{"formula": "GaAs", "case": "B on the As site (B_As), charge 0", "xc": "DFT (r2SCAN)", "remark": "such values missed their lab check; one k-point can split like atoms by about 0.3 eV", "initial-state As 3d BE shift vs. the perfect crystal (avg. of 3 atoms, 3.6 Å from defect center) [eV]": -0.08, "initial-state As 3d BE shift vs. the perfect crystal (avg. of 6 atoms, 4.0 Å from defect center) [eV]": -0.09, "initial-state As 3d BE shift vs. the perfect crystal (avg. of 3 atoms, 4.4 Å from defect center) [eV]": 0.23}
{"formula": "CuAu-type InGaAs₂", "case": "As antisite on the Ga site (As_Ga), In and Ga in alternate (001) planes (the real alloy is mostly random), charge 0", "xc": "DFT (r2SCAN)", "remark": "such values missed their lab check; one k-point can split like atoms by about 0.3 eV", "As 3d XPS binding energy shift from the pristine host (initial-state approximation, one atom 0.0 Å away from the defect center) [eV]": 1.20, "initial-state As 3d core-level binding-energy shift relative to the perfect crystal, averaged over 2 atoms 2.6 Å from the defect center (3rd highest value among 3 site types at that distance) [eV]": 0.02, "As 3d BE shift vs. defect-free bulk in the initial-state approximation (single atom 2.6 Å from the defect centre, 2nd highest in value of 3 environments at this distance) [eV]": 0.19, "initial-state ΔEB(As 3d), defective minus perfect crystal, for a single atom 2.6 Å from the defect centre (highest signed value of 3 site types there) [eV]": 0.26}